DFT results

According to PBEsol, Ta2Mo5 (R-3m) (+1% biaxial strain in the (10-10) plane) has a calculated Eg of 0.00 eV.

At the HSE06 level, PtAg6 (I4/mmm) (on the lattice of NiAg6) shows a calculated Eg of 0.00 eV.

At the HSE06 level, WCo2Al (Fm-3m) shows a calculated Eg of 0.00 eV.

According to PBEsol+SOC, CrFeIr2 (Pmmm) (+3% biaxial strain in the (001) plane) (remark: doubtful) has a calculated Eg of 0.00 eV.

At the r2SCAN level, CoAu4Cu5 (P3m1) shows a calculated Eg of 0.00 eV.

At the AM05 level, HfV2N (P4/nmm) shows a calculated Eg of 0.00 eV.

According to vdW-DF-cx, Sr2MgNbO6 (C2/m) (+3% biaxial strain in the (001) plane, other dimensions held) has a calculated Eg of 0.00 eV.

According to PBEsol, LaTaO4 (I41/a) (at 15 GPa) has a calculated Eg of 4.37 eV.